| Formula | System | Theory | Remark | Kinetic energy left in the outward centre-of-mass motion of HfBrO(OH) once free of the surface, estimated for a recoil of 22.43 eV [eV] |
|---|---|---|---|---|
| amorphous HfO2 with 6.7 OH per nm², then modified (OH replaced by Br: 3.3 per nm²) | recoil ejection of Hf from the surface, kick along the outward normal to the Hf atom, which has 5 Hf-O and 2 Hf-Br bonds to the surface and lies 3.55 Å below the highest atom, 1.19 nm² cell at 0 K | r2SCAN molecular dynamics | not checked against measurements; may be off, as the trajectory didn't conserve energy well; a learned potential made the glass | 0.73 |